| compound | symmetry | case | theory | remark | change in the relaxed work of separation per Se atom (its segregation energy from the crystal to the new surface, negative if it embrittles) [eV] | relative change in the relaxed work of separation (from the pure crystal's) [%] | relaxed work of separation (both faces together) [J/m²] |
|---|---|---|---|---|---|---|---|
| MoSi2 | I4/mmm, No. 139 | brittle cleavage along a (001) sheet of Se solutes occupying Si lattice sites, C11b, Se areal density 2.44 atoms/nm², i.e. 1 per 4 primitive cells of the cleavage plane, no net charge, cleavage between layers separated by 1.33 Å, symmetric Si termination | RPBE on rescaled r2SCAN geometries | not checked against measurements | -2.76 | -24.4 | 3.29 |